At the r2SCAN+rVV10 level, MnCrSe4 [#10] shows an electronic density of states at the Fermi level N(E_F) of 0.33 per eV per atom. According to r²SCAN, CaPb2PuO6 [P21/c] has a magnetization of 0.15 T. At the r²SCAN level, Ni2CuZn6 [P-3m1] shows a mean Bader charge on nickel atoms of -0.33 e, a mean Bader charge on copper atoms of -0.14 e and a mean Bader charge on zinc atoms of 0.13 e. At the r²SCAN level, MnCu4Al [Cmmm] shows a magnetization of 0.60 T and a spin polarization at the Fermi level of 13 %. According to r²SCAN, Rh3ZnGa2 [#164] has a Ga NQCC (absolute value) of 2.14 MHz and a highest-frequency Ga NQR line of 1.07 MHz. According to r²SCAN, Pa3Ni4Si4 [#71] has a bare conduction-electron plasma energy E_p of 2.07 eV, an unscreened plasma energy (minimum over polarisation directions) of 1.86 eV, an energy of the lowest-lying plasmon of 16.85 eV, an α_s (opaque sample) of 46 %, a luminous transmittance of a 10 nm thick film of 22 % and a spectral width of the indefinite-permittivity range of 0.00 eV. According to r2SCAN+U, Mg2MnWO6 [#146] has a largest sphere-integrated spin magnetisation of 4.10 μ_B. At the r2SCAN+rVV10 level, CaZrSe3 [#62] shows an electron effective mass along b of 0.28 m0, an electron m* (∥ a) of 0.87 m0 and a c-axis electron effective mass of 1.4 m0. According to r2SCAN+rVV10, InTe5 [#8] has a ΔH_f of -0.1 eV/atom. According to r²SCAN, SrPd9Ge2 [#141] has an electronic density of states at the Fermi level N(E_F) of 0.38 per eV per atom. At the r2SCAN+rVV10 level, C14H15BrN2O [P21] shows an electron effective mass along b of 2.3 m0 and a conduction-band effective mass at 3° from the a axis of 35 m0. At the r2SCAN+U level, LiBi2MnO6 [#146] shows a magnitude of the Mn spin magnetic moment with spin-orbit coupling of 2.53 μ_B. At the r2SCAN shifted to the HSE06 gap level, Cu2AsO5 [#63] shows a long-wavelength index of refraction of 3.09, an ion-clamped dielectric constant of 9.57, a RI at 589 nm of 2.94, a birefringence in the long-wavelength limit of 0.704, a refractive-index anisotropy at 589 nm of 0.236 and a photon energy hν at the 1 per micron onset of direct absorption of 1.12 eV. At the r2SCAN+U+rVV10 level, Cu2NpCl6 [#14] shows a spin splitting between the valence band edges of 0.19 eV and an energy of the other spin channel's band edge above the conduction band minimum of 0.55 eV. According to r²SCAN, Sc12Ni6Sn [Im-3] has an average volume of scandium atoms by Bader partitioning of 14.1 Å^3, an average volume of nickel atoms by Bader partitioning of 24.5 Å^3 and an average volume of tin atoms by Bader partitioning of 42.2 Å^3. According to r²SCAN, Y2AgZn3Al4 [#115] has a mean Bader charge on yttrium atoms of 1.63 e, a mean Bader charge on silver atoms of -1.58 e, a mean Bader charge on zinc atoms of -1.65 e and a mean Bader charge on aluminum atoms of 0.82 e. At the r²SCAN level, PdPtBi [#12] shows an imaginary part of the dielectric constant due to interband transitions at 3 eV of 12 and an imaginary part of the dielectric constant due to interband transitions at 5 eV of 7.1. At the r²SCAN level, Mn2FeNi [#119] shows a ΔH_f of -0.1 eV/atom. According to r²SCAN, Pd4Au3Sb2 [#12] has a free-carrier plasma frequency of 5.68 eV, a √⟨v_F²⟩ of 8.55 ×10⁵ m/s, a product of resistivity and mean free path of 13.3 ×10⁻¹⁶ Ω m², a minimum plasma energy ħω_p of 3.79 eV, a maximum plasma frequency of 6.43 eV and a resistivity × MFP along the best axis of 10.5 ×10⁻¹⁶ Ω m². At the r²SCAN level, TbRh3C [Pm-3m] shows a shear modulus of 81.5 GPa, a modulus of elasticity of 217 GPa, a Poisson's ratio of 0.33, a ρ_calc of 11.1 g cm⁻³, a bulk modulus under hydrostatic loading of 214 GPa and a universal elastic anisotropy (A_U) of 0.00. According to r²SCAN, Pr2Pd2In [#127] has an imaginary part of the dielectric constant due to interband transitions at 0.5 eV of 73, an imaginary part of the dielectric constant due to interband transitions at 0.75 eV of 62, an imaginary part of the dielectric constant due to interband transitions at 1 eV of 35, an imaginary part of the dielectric constant due to interband transitions at 1.25 eV of 20, an imaginary part of the dielectric constant due to interband transitions at 1.5 eV of 17 and an imaginary part of the dielectric constant due to interband transitions at 2 eV of 14. According to r2SCAN + SOC, RbTl2In3F12 [R-3m] has a valence-band spin splitting of 0.00 meV, a valence-band linear Rashba/Dresselhaus spin-splitting coefficient of 0.00 eV Å, a spin-splitting energy ΔE (CB) of 0.00 meV and a spin-splitting strength α in the conduction band of 0.00 eV Å. At the r2SCAN+rVV10 level, Ca2InBi6 [#12] shows a real part of the relative permittivity at 633 nm of -12 and a dielectric loss factor ε″ at 633 nm wavelength of 25. According to r²SCAN, LaAu4Al8Si [I4/mmm] has an interband ε_2 averaged over 800–2500 nm of 30. At the r2SCAN+rVV10 shifted to the HSE06 gap level, BaS2 [#15] shows a theoretical onset energy in excess of the band gap E_g of 0.22 eV, a photon energy hν at the 10 per micron onset of direct absorption of 3.22 eV, an α_direct at λ = 589 nm of 0.00 per μm and a photovoltaic efficiency limit of a 0.5 μm film from direct optical transitions of 4.9 %. At the r²SCAN level, NpFe4Al8 [I4/mmm] shows a 6d orbital population per Np atom (occupied states) of 3.1, an occupied Np 6d band center relative to the Fermi level of -2.87 eV, a 5f orbital population per Np atom (occupied states) of 4.1, an occupied Np 5f band center relative to the Fermi level of -0.90 eV, a 3d orbital population per Fe atom (occupied states) of 6.9 and an occupied Fe 3d band center relative to the Fermi level of -2.21 eV. According to r²SCAN, Hf2ZrZn9 [#166] has an electronic density of states at the Fermi level N(E_F) of 0.48 per eV per atom. According to r²SCAN, Ta2MoPt [P4/mmm] has a 5d orbital population per Ta atom (occupied states) of 3.8, an occupied Ta 5d band center relative to the Fermi level of -2.97 eV, a 4d orbital population per Mo atom (occupied states) of 5.4, an occupied Mo 4d band center relative to the Fermi level of -2.50 eV, a 5d orbital population per Pt atom (occupied states) of 8.7 and an occupied Pt 5d band center relative to the Fermi level of -4.68 eV. At the r²SCAN level, Sc2AgSi2 [#127] shows a free-carrier plasma frequency of 3.67 eV, a √⟨v_F²⟩ of 4.17 ×10⁵ m/s, a product of resistivity and mean free path of 16.6 ×10⁻¹⁶ Ω m², a minimum plasma energy ħω_p of 3.54 eV, a maximum plasma frequency of 3.73 eV and a resistivity × MFP along the best axis of 15.3 ×10⁻¹⁶ Ω m². According to r2SCAN+rVV10 shifted to the HSE06 gap, C4H10N8O6Sr [P-1] has a theoretical onset energy in excess of the band gap E_g of 0.05 eV, a photon energy hν at the 10 per micron onset of direct absorption of 3.02 eV, an α_direct at λ = 589 nm of 0.00 per μm and a photovoltaic efficiency limit of a 0.5 μm film from direct optical transitions of 4.7 %. At the r²SCAN level, Mn3Zn5 [#65] shows a real part of the relative permittivity at 633 nm of -6.3 and a dielectric loss factor ε″ at 633 nm wavelength of 24. At the r2SCAN shifted to the HSE06 gap level, LaScO2Se [#63] shows a photon energy hν at the 1 per micron onset of direct absorption of 3.19 eV, a theoretical onset energy in excess of the band gap E_g of 0.12 eV, a photon energy hν at the 10 per micron onset of direct absorption of 3.37 eV, an α_direct at λ = 589 nm of 0.00 per μm and a photovoltaic efficiency limit of a 0.5 μm film from direct optical transitions of 2.7 %.